Simulation summary

r²SCAN-D4//ωB97X-D3(BJ) gives the gas-phase dissociative electron attachment e⁻ + InMe3(py) → InMe3⁻ + pyridine (py: pyridine) (remark: not checked against measurements) a reaction threshold energy from thermochemistry at 0 K of 0.41 eV. ωB97M-V//ωB97X-D3(BJ) predicts that the gas-phase dissociative electron attachment e⁻ + Zr(NH2)3(NMe2) → Zr(NH2)2(NMe2) + NH2⁻ (remark: not checked against measurements) has a reaction threshold energy from thermochemistry at 0 K of 3.59 eV. r²SCAN-D4//ωB97X-D3(BJ) predicts that F⁺ ejection from gaseous CF₃CH=CHF under electron impact (products: CHFCHCF₂ + F⁺ + 2 e⁻) (parent molecule: (E)-1,3,3,3-tetrafluoropropene) has a reaction threshold energy from thermochemistry at 0 K of 22.25 eV. r²SCAN-D4//ωB97X-D3(BJ) predicts that the electron-induced dipolar dissociation of gaseous GeH₃(NH₂) into GeH₃⁺ and NH₂⁻ (remark: not checked against measurements) has a reaction threshold energy from thermochemistry at 0 K of 10.93 eV. PBE0-D3(BJ)//ωB97X-D3(BJ) gives the RuO₂I⁺ + I + 2e⁻ channel in electron ionization of gaseous RuO₂I₂ (remark: not checked against measurements; includes a large, rough spin-orbit shift; a ground state's spin is unsure) a reaction threshold energy from thermochemistry at 0 K of 11.34 eV. PBE0-D3(BJ)//ωB97X-D3(BJ) gives the gas-phase dissociative ionization e⁻ + AlMe(OEt) → AlMe + OEt⁺ (rearranged) + 2 e⁻ (remark: not checked against measurements) a reaction threshold energy from thermochemistry at 0 K of 9.69 eV. r²SCAN-D4//ωB97X-D3(BJ) predicts that the gas-phase dissociative electron attachment e⁻ + Si(O)MeCl → SiOCl + CH3⁻ (remark: not checked against measurements) has a reaction threshold energy from thermochemistry at 0 K of 3.50 eV. ωB97M-V//ωB97X-D3(BJ) gives the gas-phase dissociative electron attachment e⁻ + CF2=C=CF2 → C3F3 + F⁻ (parent molecule: tetrafluoroallene) (remark: not checked against measurements) a reaction threshold energy from thermochemistry at 0 K of 1.80 eV. PBE0-D3(BJ)//ωB97X-D3(BJ) gives e + MgI → Mg+ + I- + e (ion-pair production, gas phase) (remark: not checked against measurements) a reaction threshold energy from thermochemistry at 0 K of 6.66 eV. CCSD(T)//ωB97X-D3(BJ) predicts that the gas-phase dissociative ionization e⁻ + CuClBr → CuCl + Br⁺ + 2 e⁻ (remark: not checked against measurements) has a reaction threshold energy from thermochemistry at 0 K of 13.68 eV. CCSD(T)//ωB97X-D3(BJ) gives dissociative electron capture by gaseous OsO₂Cl₂ to give OsO₂Cl⁻ and atomic chlorine (remark: not checked against measurements; some of this molecule's thresholds have a large triples correction) a reaction threshold energy from thermochemistry at 0 K of -0.36 eV. B2GP-PLYP-D3(BJ)//ωB97X-D3(BJ) gives the gas-phase dissociative electron attachment e⁻ + CuH(hfac) → CuH⁻ + hfac (hfac: hexafluoroacetylacetonato) (remark: not checked against measurements) a reaction threshold energy from thermochemistry at 0 K of 2.03 eV.